Crystal & Space group & System & Method & Remark & Conduction-band effective mass [m_0] \\
\hline
HfGeO4 & P-421m & - & TASK & - & 0.75 \\
BaCa2MgSnSiO8 & P3, no. 143 & - & PBEsol & - & 0.50 \\
PbAt2 & P6_3mc, no. 186 & atomically thin sheet, 4-layer & HSE06 & - & 0.18 \\
HfTeSe4 & C2/m, no. 12 & atomically thin sheet, 1 ML & LDA & doubtful & 0.16 \\
HfSn2S2Se4 & C2/m, no. 12 & atomically thin sheet, 1 ML & rVV10 & doubtful: the gap is so narrow that the bands may be inverted & 0.49 \\
Ag2Cu4AsPS8 & Pm & - & r2SCAN & - & 0.25 \\
half-Heusler HfPtPb & F-43m, no. 216 & - & HISS & - & 0.59 \\
ordered Hf0.5Zr0.5SSe & C2/m, no. 12 & atomically thin sheet, 2-layer & HSE03 & doubtful: the result may have an error that comes from the set-up or the analysis & 0.44 \\
Al5GaP4As2 & Cm & - & PBEsol & doubtful & 0.32 \\
nickel(II) molybdate & Cmcm, no. 63 & - & r2SCAN+rVV10 & - & 2.39 \\
platinum disulphide & R-3m, no. 166 & - & rev-vdW-DF2 & doubtful & 0.30 \\
ordered BiSeI0.75Cl0.25 & Pm, no. 6 & - & WC & - & 0.35 \\